At the HSEsol level, Ag2CdGeO4 (I-4, No. 82) shows a calculated band gap of 1.09 eV. According to DFT-LDA, TaTi3CN3 (P3m1, No. 156) (lattice parameters set to TaW3CN3 values) has a calculated band gap of 0.00 eV. At the r2SCAN meta-GGA level, Zr4C5 (I4/m) shows a calculated band gap of 0.00 eV. At the DFT-LDA level, Cu3BiS4 (P-43m, No. 215) shows a calculated band gap of 0.00 eV. According to HISS+SOC, ordered PdSI0.5Br1.5 (Pm, No. 6) has a calculated band gap of 0.00 eV. At the DD-r²SCANH level, ordered K0.5Na0.5CaClBr2 (Amm2, No. 38) shows a calculated band gap of 7.44 eV. According to HSE06 hybrid DFT, MgCu2GeTe4 (I-42m, No. 121) ((001) plane strained biaxially by +4.5%) has a calculated band gap of 0.75 eV. According to HSE06 hybrid DFT, In3GaAlP5 (Cm) has a calculated band gap of 1.98 eV. At the r²SCAN+D3(BJ)-ATM+SOC level, beta-TaNO (P21/c) (+1.6% biaxial strain in the (010) plane, other dimensions held) shows a calculated band gap of 2.36 eV. In the lab, unstrained TaNO (P21/c) shows a band gap of 2.4 eV (powder, metal-loaded photocatalyst). At the r²SCAN0 level, BaY2S2Se2 (Cccm, No. 66) (lattice parameters set to BaIn2S2Se2 values) shows a calculated band gap of 3.76 eV. At the HSE06 hybrid DFT level, V2Ag3Zn (P4/mmm) (on the lattice of V2Pt3Zn) shows a calculated band gap of 0.00 eV. At the optB88-vdW+U level, ordered CoSbTe0.25Se0.75 (R3, No. 146) shows a calculated band gap of 0.41 eV.